First-principles data

HfTi3Ni2Si4 (Amm2)
functional: HISS
DOS within ~0.4 eV of E_F: 0.313 states/eV per atom
energy of mixing ΔE_mix (reference states: Ti2NiSi2 and Hf2NiSi2, both in space group P4/mbm): 5.576 meV per atom

hexagonal Ti2CSi (P6_3/mmc), neutral carbon on the silicon site (C_Si), cell size N_atoms = 32
functional: r2SCAN+D3(BJ)-ATM
DOS within ~0.4 eV of E_F: 0.387 states/eV per atom

orthorhombic Hf2ZrNbN4 (Pmm2), ruthenium at the niobium position (Ru_Nb), 1-in-4 replacement
functional: r²SCAN
DOS within ~0.4 eV of E_F: 0.301 states/eV per atom

tetragonal Sr2TiMoO6 (P4/mmm)
functional: OFR2
DOS within ~0.4 eV of E_F: 0.283 states/eV per atom

orthorhombic YScGe2 (Pmc2_1)
functional: GGA-PBEsol
DOS within ~0.4 eV of E_F: 0.504 states/eV per atom

trigonal TiPt3Te8 (P-3m1), neutral titanium on the platinum site (Ti_Pt) (site 1 of 2), cell size N_atoms = 36
functional: r2SCAN+rVV10
DOS within ~0.4 eV of E_F: 0.520 states/eV per atom

trigonal LaIrSbO6 (P312), fluorine at the oxygen position (F_O), 1-in-18 replacement
functional: GGA-PBEsol
DOS within ~0.4 eV of E_F: 0.482 states/eV per atom
spin polarisation near the Fermi level: -28.67 %
total spin magnetic moment of the cell: 1.981 μ_B
largest local spin magnetic moment μ_spin: 0.377 μ_B

Ru5Rh7 (P2/m), neutral He interstitial, 24-atom cell
functional: TM
DOS within ~0.4 eV of E_F: 1.037 states/eV per atom

cubic Ti2WAl (Fm-3m), neutral tungsten on the aluminum site (W_Al), cell size N_atoms = 32
functional: TM
remark: doubtful: the average over energy may be far from the value at the Fermi level itself, and can even change the other way
DOS within ~0.4 eV of E_F: 0.832 states/eV per atom

tetragonal Hf3Te2 (I4/mmm), scandium at the hafnium position (Sc_Hf) (10-fold site), 1-in-15 replacement
functional: r2SCAN+D3(BJ)
DOS within ~0.4 eV of E_F: 0.548 states/eV per atom

rhombohedral Sc4Ag2InAl (R-3m), neutral indium on the silver site (In_Ag), cell size N_atoms = 32
functional: r²SCAN
DOS within ~0.4 eV of E_F: 0.716 states/eV per atom

monoclinic Mg5Zn3 (C2/m), gallium at the zinc position (Ga_Zn) (next to 8 Mg and 4 Zn), 1-in-12 replacement
functional: HSE
DOS within ~0.4 eV of E_F: 0.291 states/eV per atom

tetragonal LuCrO4 (I4_1/amd)
functional: GGA-PBEsol
DOS within ~0.4 eV of E_F: 0.406 states/eV per atom
spin polarisation near the Fermi level: 92.75 %
largest local spin magnetic moment μ_spin: 0.786 μ_B

rhombohedral LuY2Fe9 (R-3m)
functional: GGA-PBEsol
DOS within ~0.4 eV of E_F: 1.051 states/eV per atom
spin polarisation near the Fermi level: -11.72 %
largest local spin magnetic moment μ_spin: 1.873 μ_B

tetragonal Pt2TiPdSiGe (P4mm)
functional: GGA-PBEsol
DOS within ~0.4 eV of E_F: 0.671 states/eV per atom
energy of mixing ΔE_mix (reference states: Pt2Pd2SiGe and Pt2Ti2SiGe, both in space group P4mm): 118.3 meV per atom

orthorhombic HfCoSi (Pnma), tungsten at the hafnium position (W_Hf), 1-in-8 replacement
functional: HSE
DOS within ~0.4 eV of E_F: 0.394 states/eV per atom

triclinic Ti3Te (P1), selenium at the tellurium position (Se_Te), 1-in-8 replacement
functional: HSE
DOS within ~0.4 eV of E_F: 0.531 states/eV per atom

IrCuAl2 (Cmme), neutral Cu-on-Al antisite (14-fold site), 32-atom cell
functional: r²SCAN
DOS within ~0.4 eV of E_F: 0.180 states/eV per atom

RhPd4Pt4 (Cm)
functional: r2SCAN+SOC
DOS within ~0.4 eV of E_F: 1.512 states/eV per atom
energy of mixing ΔE_mix (reference states: RhPt8 and RhPd8, both in space group I4/mmm): -30.25 meV per atom

L12 CoPt3, hafnium at the cobalt position (Hf_Co), 1-in-8 replacement
functional: r²SCAN
DOS within ~0.4 eV of E_F: 0.772 states/eV per atom
spin polarisation near the Fermi level: -12.31 %
total spin magnetic moment of the cell: 20.46 μ_B
largest local spin magnetic moment μ_spin: 2.315 μ_B

hexagonal Hf4SeS (P-6m2), molybdenum at the hafnium position (Mo_Hf) (3-fold site), 1-in-16 replacement
functional: r²SCAN
DOS within ~0.4 eV of E_F: 0.537 states/eV per atom

Ti5As3 (P63/mcm), neutral As vacancy, 32-atom cell
functional: HSE
DOS within ~0.4 eV of E_F: 0.570 states/eV per atom

tetragonal Y3Zn (P4/mmm), gallium at the zinc position (Ga_Zn), 1-in-8 replacement
functional: r2SCAN+SOC
DOS within ~0.4 eV of E_F: 1.193 states/eV per atom

tetragonal ZrGaAl2 (I4/mmm), neutral vacancy on the aluminum sublattice (V_Al), cell size N_atoms = 36
functional: GGA-PBEsol
DOS within ~0.4 eV of E_F: 0.408 states/eV per atom

orthorhombic Y3MoC3 (Cmcm), lanthanum at the yttrium position (La_Y) (site 1 of 2), dopant: La, 16.7%
functional: r2SCAN+SOC
DOS within ~0.4 eV of E_F: 0.374 states/eV per atom

MoIr3 (P63/mmc), Si substituting for Ir, 1 in 18
functional: GGA-PBEsol
DOS within ~0.4 eV of E_F: 0.672 states/eV per atom

AlB2-type scandium diboride, strontium at the scandium position (Sr_Sc), dopant: Sr, 12.5%
functional: r²SCAN
DOS within ~0.4 eV of E_F: 0.283 states/eV per atom

tetragonal Ba2MgAu4Si3 (P-4m2)
functional: HSE
DOS within ~0.4 eV of E_F: 0.334 states/eV per atom

monoclinic GeSi13C2 (Cm), indium at the silicon position (In_Si) (site 1 of 10), 1-in-26 replacement
functional: HSE
DOS within ~0.4 eV of E_F: 0.080 states/eV per atom

monoclinic Ni4ZnAl (C2/m), gold at the nickel position (Au_Ni) (next to 3 Al, 7 Ni and 2 Zn), 1-in-24 replacement
functional: HSE
DOS within ~0.4 eV of E_F: 0.446 states/eV per atom

Ba2Pd3AgSb4 (P-4m2)
functional: optB88-vdW
DOS within ~0.4 eV of E_F: 0.447 states/eV per atom

YCuP (I41md), Lu substituting for Y, 1 in 10
functional: GGA-PBEsol
DOS within ~0.4 eV of E_F: 0.409 states/eV per atom